Calculated properties

At the r2SCAN level, diffusion of platinum in bulk iridium (remark: this method missed its lab check) shows an energy penalty for substitutional occupancy by Pt relative to its most stable state there of 0.00 eV and a relative stability of the Pt_Ir–V_Ir pair (energy above the most stable Pt state there) of 1.50 eV.